At the HSE06 hybrid DFT level, an O vacancy with added H near the interface of amorphous HfO2 on amorphous InGaZnO4 (5.7 Å into the amorphous HfO2 from interface 1) (remark: one site in one model; a lower structure may be missing; the passivant doesn't stay bonded at the defect; includes a wider rearrangement of the stack; not checked against measurements) shows a hydrogen binding energy with respect to interstitial H 5.6 Å into amorphous HfO2 (positive = bound), Fermi level at the valence-band maximum of amorphous InGaZnO4 of 0.31 eV and an energy to release H to an interstitial site 5.6 Å into amorphous HfO2, Fermi level at the CBM of amorphous InGaZnO4 of 0.31 eV.